Computed values

Task: estimate the r²SCAN result for Ge<sub>2</sub>NpO<sub>8</sub>Rb<sub>3</sub> [C2/m].
Answer: electron DOS effective mass 10 m₀, CB effective density of states at 300 K 8e+20 per cm³, CB1–CB2 separation within the CBM spin channel 0.00 eV, spin splitting between the conduction band edges 0.60 eV, effective hole mass 6.6 m₀ and hole DOS mass m<sub>dh</sub> 5.3 m₀